First-principles data

Lu2HfO4S (space group #36) by DD-r2SCANH with spin-orbit coupling → excess of the smallest direct bandgap over the fundamental bandgap at the DD-r2SCANH level 0.00 eV
sulvanite-type copper tantalum sulfide (space group #215) by DD-r2SCANH with spin-orbit coupling → excess of the smallest direct bandgap over the fundamental bandgap at the DD-r2SCANH level 0.53 eV
barium sulfate (BaSO4) (space group #2) by DD-r2SCANH with spin-orbit coupling → excess of the smallest direct bandgap over the fundamental bandgap at the DD-r2SCANH level 0.00 eV
hexagonal lanthanum chloride (space group #176) by DD-r2SCANH with spin-orbit coupling → excess of the smallest direct bandgap over the fundamental bandgap at the DD-r2SCANH level 0.00 eV
NaH2BCO5 (space group #2) by DD-r2SCANH → excess of the smallest direct bandgap over the fundamental bandgap at the DD-r2SCANH level 0.28 eV
Sr3Mg2Cu2P4 (space group #164) by DD-r2SCANH with spin-orbit coupling → excess of the smallest direct bandgap over the fundamental bandgap at the DD-r2SCANH level 0.79 eV
LiAg3Bi2O6 (space group #5) by DD-r2SCANH with spin-orbit coupling → excess of the smallest direct bandgap over the fundamental bandgap at the DD-r2SCANH level 0.19 eV
Ca2C (space group #225) by DD-r2SCANH → excess of the smallest direct bandgap over the fundamental bandgap at the DD-r2SCANH level 0.00 eV
Y3CHSe2 (space group #194) by DD-r2SCANH with spin-orbit coupling → excess of the smallest direct bandgap over the fundamental bandgap at the DD-r2SCANH level 0.22 eV
K2HgSnTe4 (space group #121) by DD-r2SCANH with spin-orbit coupling → excess of the smallest direct bandgap over the fundamental bandgap at the DD-r2SCANH level 0.36 eV
Si2O3(SO4) (space group #5) by DD-r2SCANH → excess of the smallest direct bandgap over the fundamental bandgap at the DD-r2SCANH level 0.09 eV
ZrTaN3 (space group #62) by DD-r2SCANH with spin-orbit coupling → excess of the smallest direct bandgap over the fundamental bandgap at the DD-r2SCANH level 0.00 eV
silver tetrachloroaurate (AgAuCl4) (space group #14) by DD-r2SCANH with spin-orbit coupling → excess of the smallest direct bandgap over the fundamental bandgap at the DD-r2SCANH level 0.15 eV
CdAl2SeS3 (space group #1) by DD-r2SCANH with spin-orbit coupling → excess of the smallest direct bandgap over the fundamental bandgap at the DD-r2SCANH level 0.07 eV
Si2O3(OH)2·2H2O (space group #33) by DD-r2SCANH → excess of the smallest direct bandgap over the fundamental bandgap at the DD-r2SCANH level 0.00 eV
MgP2 (space group #14) by DD-r2SCANH → excess of the smallest direct bandgap over the fundamental bandgap at the DD-r2SCANH level 0.15 eV
Hf3(BO3)4 (space group #211) by DD-r2SCANH with spin-orbit coupling → excess of the smallest direct bandgap over the fundamental bandgap at the DD-r2SCANH level 0.00 eV
TlSbP2Se6 (space group #4) by DD-r2SCANH with spin-orbit coupling → excess of the smallest direct bandgap over the fundamental bandgap at the DD-r2SCANH level 0.05 eV
B5SeS4 (space group #12) by DD-r2SCANH with spin-orbit coupling → excess of the smallest direct bandgap over the fundamental bandgap at the DD-r2SCANH level 0.04 eV
HfNF (space group R-3m) by DD-r2SCANH with spin-orbit coupling → excess of the smallest direct bandgap over the fundamental bandgap at the DD-r2SCANH level 0.00 eV
CsSr3GeCl3 (space group #221) by DD-r2SCANH with spin-orbit coupling → excess of the smallest direct bandgap over the fundamental bandgap at the DD-r2SCANH level 0.00 eV
BaB2O3F2 (space group #157) by DD-r2SCANH with spin-orbit coupling → excess of the smallest direct bandgap over the fundamental bandgap at the DD-r2SCANH level 0.08 eV
Ba2AlSbO6 (space group #225) by DD-r2SCANH with spin-orbit coupling → excess of the smallest direct bandgap over the fundamental bandgap at the DD-r2SCANH level 0.00 eV
Rb2SrS4 (space group #122) by DD-r2SCANH with spin-orbit coupling → excess of the smallest direct bandgap over the fundamental bandgap at the DD-r2SCANH level 0.28 eV
NaLiBa2F6 (space group #225) by DD-r2SCANH with spin-orbit coupling → excess of the smallest direct bandgap over the fundamental bandgap at the DD-r2SCANH level 0.00 eV
Cs2Ag2ZnP2 (space group #12) by DD-r2SCANH with spin-orbit coupling → excess of the smallest direct bandgap over the fundamental bandgap at the DD-r2SCANH level 0.00 eV
Na3Y2GaO6 (space group C2/m) by DD-r2SCANH with spin-orbit coupling → excess of the smallest direct bandgap over the fundamental bandgap at the DD-r2SCANH level 0.00 eV
rock-salt sodium fluoride (space group #225) by DD-r2SCANH → excess of the smallest direct bandgap over the fundamental bandgap at the DD-r2SCANH level 0.00 eV
Cs5CuAs2 (space group #166) by DD-r2SCANH with spin-orbit coupling → excess of the smallest direct bandgap over the fundamental bandgap at the DD-r2SCANH level 0.29 eV
copper aluminum diselenide (CuAlSe2) (space group #112) by DD-r2SCANH with spin-orbit coupling → excess of the smallest direct bandgap over the fundamental bandgap at the DD-r2SCANH level 0.00 eV
CsCuSe (space group #63) by DD-r2SCANH with spin-orbit coupling → excess of the smallest direct bandgap over the fundamental bandgap at the DD-r2SCANH level 0.27 eV
IrPSe (space group #29) by DD-r2SCANH with spin-orbit coupling → excess of the smallest direct bandgap over the fundamental bandgap at the DD-r2SCANH level 0.85 eV